First-principles data

r2SCAN gives Y₆C₂AsSe₃ [#12] an electrons per atom (filled shells, Y 4d) of 1.9, an electrons per atom (filled shells, C 2p) of 3.4, a band centre from the Fermi level (filled shells, C 2p) of -1.98 eV, an electrons per atom (filled shells, As 4s) of 1.5, a band centre from the Fermi level (filled shells, As 4s) of -11.22 eV and an electrons per atom (filled shells, As 4p) of 3.9.

r2SCAN gives Co₂Rb₃H₉ [#194] an electrons per atom (filled shells, Rb 4p) of 6.0, a band centre from the valence band top (filled shells, Rb 4p) of -10.78 eV, an electrons per atom (filled shells, Co 3d) of 7.9, a band centre from the valence band top (filled shells, Co 3d) of -1.07 eV, an electrons per atom (filled shells, H 1s) of 1.3 and a band centre from the valence band top (filled shells, H 1s) of -2.99 eV.